Calculated properties

PBEsol ΔSCF on r2SCAN+rVV10 geometries gives a C atom (in C9H17N2Zr; bonded to 3 H and N; C-N 1.46 Å; one of 3 alike) of the adsorbed product of the step O-H* + ZrCp(NMe2)3 → O-Zr(C5H5)(NMe2)2* + HNMe2 on non-crystalline HfO$_2$ carrying 6.7 OH per nm² of surface (surface coverage 0.84 nm⁻²) (remark: its lab check passed, but had no case like this; one small patch, and a learned potential made the glass; the product may have lower forms) an E$_B$(C 1s) (adsorbate-free surface E$_{vac}$ = 0, calibrated to one experimental line) of 289.59 eV. r2SCAN ΔSCF on r2SCAN+rVV10 geometries gives a C atom (bonded to 2 H, O and C; one of 4 alike) of intact adsorbed Zr(OEt)4 on (101) face of alpha-cristobalite SiO$_2$ carrying 4.9 hydroxyls per square nanometre as single silanols (surface coverage 0.61 nm⁻²) (remark: its lab check passed, but had no case like this) an E$_B$(C 1s) (adsorbate-free surface E$_{vac}$ = 0, calibrated to one experimental line) of 291.77 eV.